Calculations on the reaction Ru(acac)3(g) + 3/2 SiH(CH3)3(g) → Ru(s) + 3/2 SiH3OC(CH3)(CHC(CH3)(O))(g) + 21/4 C2H4(g) + 3/2 CO2(g) (acac: acetylacetonate) with RPBE//rev-vdW-DF2 (remark: this method missed its lab check, putting depositions too far uphill) yield a reaction energy without zero-point or thermal corrections of 3.63 eV, a reaction Gibbs energy at 200 °C with all gaseous species at partial pressures of 1 bar of -1.10 eV, a reaction Gibbs energy at 300 °C with all gaseous species at partial pressures of 1 bar of -1.98 eV and a reaction Gibbs energy at 400 °C with all gaseous species at partial pressures of 1 bar of -2.84 eV. Calculations on the reaction of MoO<sub>2</sub>I<sub>2</sub> gas with 2 SiH<sub>4</sub> gas to form solid molybdenum, 2 SiO(g), 3 H<sub>2</sub>(g) and 2 HI(g) with rev-vdW-DF2 (remark: this method missed its lab check, putting depositions too far uphill) yield a reaction energy without zero-point or thermal corrections of 3.19 eV, a reaction Gibbs energy at 200 °C with all gaseous species at partial pressures of 1 bar of 0.54 eV, a reaction Gibbs energy at 300 °C with all gaseous species at partial pressures of 1 bar of 0.04 eV and a reaction Gibbs energy at 400 °C with all gaseous species at partial pressures of 1 bar of -0.46 eV. Calculations on the reaction Rh(CH2CHCHCH2)Cp(g) + 9 (CH3)2NNH2(g) → Rh(s) + 9 CH3NCH2(g) + 9 HCN(g) + 29/2 H2(g) with r²SCAN+rVV10//rev-vdW-DF2 (remark: this method missed its lab check, putting depositions too far uphill) yield a reaction energy without zero-point or thermal corrections of 17.81 eV, a reaction Gibbs energy at 200 °C with all gaseous species at partial pressures of 1 bar of -2.08 eV, a reaction Gibbs energy at 300 °C with all gaseous species at partial pressures of 1 bar of -5.34 eV and a reaction Gibbs energy at 400 °C with all gaseous species at partial pressures of 1 bar of -8.65 eV.